First-principles data

When the reaction of [Ni(H₂O)₆]²⁺ with C₂H₃O₃⁻ in water to give [Ni(C₂H₃O₃)(H₂O)₄]⁺ and 2 H₂O (ligand, in any protonation state: glycolate) is calculated with r²SCAN-D4/SMD//B3LYP-D4 with 12 explicit outer waters (remark: the same calculation in ωB97M-V/SMD missed its lab check; the method's mean absolute error on like measurements is 1.9 log units), the log10 K_assoc at T = 25 °C is 8.4.